First-principles data

Within DFT-HSE06, a (11-20)-oriented film of NiCuAl3 (approximately 8 Å thick, with Co on the outermost Al sites) (remark: doubtful: the result may owe much to the strain of another method's geometry) is found to have a work function Φ of 4.18 eV.

The (101) surface of Ti4TaCo5 (space group P4/mmm) (11.4 Å film) was studied in DFT-PBEsol, where its work function Φ equals 4.00 eV.

Within SOGGA, a (1 1 0)-oriented surface of MoPt2Ge3 (space group Pmc2_1, No. 26) (thickness t = 10.1 Å) is found to have a work function Φ of 4.67 eV.

Within SCAN, TiAlO3 (space group Pnma) is found to have a net magnetic moment μ of 0.20 μB per atom.

A (1 0 0)-oriented surface of Zr4N5 (space group I4/m, No. 87) (thickness t = 3.6 Å) was studied in DFT-PBEsol, where its average DOS within approximately ±0.2 eV of the Fermi level equals 0.161 states/eV per atom.

Within DFT-PBEsol, a (1 1 0)-oriented surface of Ti3Mo2Pt (space group P4/mmm, No. 123) (thickness t = 4.4 Å) is found to have a specific surface energy of 2.37 J m-2.

ordered ScAs0.5Sb0.5 (space group P4/mmm, No. 123) was studied in MGGAC, where its average DOS within approximately ±0.4 eV of the Fermi level equals 0.105 states/eV per atom.

V substituting for Ti (next to 12 Co, 2 Ta and 2 Ti) in Ti2TaMoCo8 (space group Pmm2) (1 in 4) was studied in SevenNet-l3i5 (machine-learned potential), where its substitution energy E_sub equals 0.66 eV.

Within DFT-HSE06, Al(i)[0] in ordered AlAs0.5Sb0.5 (space group Pm, No. 6) (relative to the pure elements, supercell of 24 atoms) (remark: doubtful: it includes the strain energy of another functional's geometry) is found to have a formation enthalpy of 2.92 eV.

Within N12, Cs2LiAgBrCl3 (space group Pmm2, No. 25) is found to have a median photon energy of the optical transitions of 9.106 eV.

Hf2TiMo9 (space group Immm) was studied in DFT-r2SCAN, where its K_0 equals 218 GPa.

Pd2PtNiS8 (space group C2/m, No. 12) was studied in rev-vdW-DF2, where its volume equals 18.9 Å3/atom.